Simulation summary

Formula, System, Functional, Remark, Broken backbonds per supercell
"rearranged form of α-cristobalite SiO2(101) with NH2, after replacing 2.5 NH2 per nm² by Cl", simulation cell with a 1.63 nm² cross-section parallel to the surface, r2SCAN+rVV10, "the surface is metastable, as it has a lower form", 0.0
HCl-adsorbed hydroxylated β-Ga2O3(010) (4.4 HCl/nm² on a surface with 5.8 terminal and 5.8 bridging OH/nm²), simulation cell with a 1.37 nm² cross-section parallel to the surface, r2SCAN+rVV10, -, 0.0
hydroxylated m-HfO2(001) (7.6 bridging OH nm⁻²) after exchange of 7.6 OH nm⁻² for F, simulation cell with a 1.05 nm² cross-section parallel to the surface, r2SCAN+rVV10, -, 0.0
"β-Si3N4(0001) with 6.0 NH2 per nm² and 6.0 NH per nm², after exchanging 2.0 NH2 per nm² for F", simulation cell with a 1.50 nm² cross-section parallel to the surface, r2SCAN+rVV10, -, 0.0
initially clean Cu(111) after adsorption of 18.2 H atoms per nm², simulation cell with a 0.66 nm² cross-section parallel to the surface, r2SCAN+rVV10, -, 0.0
OH-bearing a-InGaZnO4 + 3.4 HF(ads)/nm² in a rearranged geometry, simulation cell with a 1.16 nm² cross-section parallel to the surface, r2SCAN+rVV10, "a rebuilt layer, which a real surface needn't reach; one patch of a glass that a learned potential made", 3
initially clean Al(100) after adsorption of 9.4 F atoms per nm², simulation cell with a 1.27 nm² cross-section parallel to the surface, r2SCAN+rVV10, "a rebuilt layer, which a real surface needn't reach", 21
initially bare monoclinic ZrO2 (-111) surface after exchanging 3.0 O nm⁻² for 2 Cl apiece, simulation cell with a 1.33 nm² cross-section parallel to the surface, r2SCAN+rVV10, -, 0.0